According to BEEF-vdW on rev-vdW-DF2 geometries, an ordered monolayer of the thiol C10H5F17S (R-SH → RS* + ½ H2, R = 1H,1H,2H,2H-perfluorodecyl) on clean W(110) (2.83 molecules per nm², 1 per cell) (remark: this kind of calculation missed its lab check; such changes were mostly too negative) has a work function shift ΔΦ on coating of -0.02 eV.